Ag4Zn2Ga5 (#12), (001) face, film thickness 12.6 Å / BEEF-vdW / workfunction: 4.52 eV
NbSe2 (Cm) / vdW-DF3-opt2 / D(E) averaged from about 0.4 eV below to about 0.4 eV above EF: 0.748 states/eV per atom